Computed values

DFT-HSE06 gives Sr6N2OF3 (C2/m) a calculated VBM–CBM gap of 0.00 eV.

DFT-PBEsol gives VGeSb (P4/nmm) a density of states N(E) averaged over approximately EF ± 0.2 eV of 0.333 states/eV per atom, a G_VRH of 98.68 GPa, a Hill Young's modulus EH of 236.2 GPa, an elastic stiffness coefficient c11 of 238.9 GPa, an elastic stiffness coefficient c12 of 85.32 GPa and an elastic stiffness coefficient c13 of 63.68 GPa.